Calculated properties

[r²SCAN] tetragonal Ta2Be(211) (I4/mcm, no. 140): work function = 4.5 eV